Computed values

1. β-FeMoO4, (110) face: r²SCAN+U+rVV10 ionization potential (IP) 5.33 eV
2. O5V2 [P4/n]: r²SCAN+rVV10 magnetic moment 0.00 μB/atom
3. NiCr2O4 [P43212]: r²SCAN+U modulus of elasticity in shear 63 GPa, Young's modulus E 170 GPa
4. GeRu [Pm-3m]: r2SCAN atomic volume 13.6 Å³/atom